Simulation summary

PBEsol predicts that Ba4TiRuO8 in Cmmm (-1.5% uniaxial strain along [010]) has a net magnetic moment of 0.14 μB per atom.
rev-vdW-DF2 gives ZrSn₃S₇Te in #156 (uniaxially strained by +0.8% along [11̄00]) a calculated band gap of 0.00 eV.
LDA predicts that Fe3Pt2PdNi6 in Pmm2 has a net magnetic moment of 1.11 μB per atom.
r2SCAN predicts that AgHg₂AlSe₂S₂ in #1 has a volume of 25.2 Å³ per atom.
PET-OMat-S (machine-learned potential) gives TiCu₂Al in #194 (biaxially strained by +1.5% in the (0001) plane) an energy relative to the unstrained cell of 5.495 meV/atom and a mean in-plane stress, positive in tension of 4.030 GPa.
PBEsol predicts that PbCdS₂ in #156 (cell parameters taken from PbCdSe₂) (remark: doubtful: a control may not isolate what it is meant to, or may not be quite as described) has a hole mass (harmonic mean over directions) of 0.857 m_e.
LDA gives V3PbC in Cmcm (at 4 GPa) a calculated band gap of 0.00 eV.
r2SCAN+SOC gives Ti4MoGeSi2 in Imm2 (-1.2% biaxial strain in the (001) plane) a density of states within about 0.2 eV of the Fermi level of 0.590 states/eV per atom.
When NpSb2 (LaSb2 type, Cmce) is measured, the ordered moment is 1.9 μB (for Np). r2SCAN gives neptunium diantimonide (NpSb₂) in #129 (remark: not the ground state) a density of states within about 0.2 eV of the Fermi level of 0.724 states/eV per atom, a spin polarisation near the Fermi level of 22.78 % and a largest spin moment on one atom of 3.470 μB.
optB86b-vdW predicts that C8H6O4S2W in P-1 (at 2 GPa) has a hole mass (harmonic mean over directions) of 3.368 m_e.
MVS predicts that RbAu2PSe4 in I222 (+0.75% biaxial strain in the (001) plane) has a hole mass (harmonic mean over directions) of 0.671 m_e.
PET-OMat-S (machine-learned potential) predicts that Ga₅P₄Sb in #160 (remark: without LO-TO splitting) has a highest zone-center phonon frequency of 360 cm⁻¹.
r2SCAN gives BaCdGeS₄ in #11 a mean distance from the Cd site to its 6 nearest neighbours of 2.782 Å.
PBEsol+DMFT gives Fe₂WCSn in #123 (biaxially strained by +2% in the (001) plane) a largest lasting moment of a d shell in the paramagnet of 1.498 μB, a largest instantaneous moment of a d shell of 2.138 μB and a mass enhancement of the quasiparticles of 4.139.
PBEsol predicts that Ti₃W₂Rh in #123 has a density of states within about 0.4 eV of the Fermi level of 0.954 states/eV per atom.
r2SCAN gives WNi₇ in #187 (uniaxially strained by -1.5% along [11̄00]) a lattice constant a of 4.964 Å, a lattice constant c of 4.077 Å, a density of 11.23 g/cm³, a mean distance to the nearest neighbour of 2.458 Å, a shortest distance from Ni to its first shell of neighbours of 2.437 Å and a longest distance from Ni to its first shell of neighbours of 2.573 Å.
HSE06 gives Cs2BaZn2S4 in C2/m (on the lattice of Cs2BaZn2Se4) a calculated band gap of 3.14 eV.
Tersoff (force field) predicts that CSi₅ in #155 (biaxially strained by -0.5% in the (0001) plane) has a volume of 15.7 Å³ per atom.
rev-vdW-DF2 predicts that PoBiBr in #156 (+3% axial strain along [112̄0] at fixed cross-section) has a calculated smallest direct gap of 0.598 eV.
r2SCAN gives La₈W₂Te₄SeS in #12 a formation energy of -1.15 eV per atom.
PBEsol predicts that Be₂Ge₂PSbAs₂ in #6 (ordered, space group P1, 50% unlike pairs) (remark: doubtful: it relaxed to a cell whose proportions differ from the given one's by over 8%) has an energy relative to the C2 order of 50.15 meV/atom.
BEEF-vdW predicts that PdPtCu₂O₄ in #10 has a reflectance at 589 nm of 60.67 %, a refractive index at 589 nm of 1.223, an extinction coefficient at 589 nm of 2.738, a refractive index at 193 nm of 0.920 and an extinction coefficient at 193 nm of 1.109.
PBEsol gives Mg₁₂Ag₂AlGa in #65 a volume of 20.5 Å³ per atom.
HSE06 predicts that ZnCuMo2O8 in P-1 has a net magnetic moment of 0.08 μB per atom.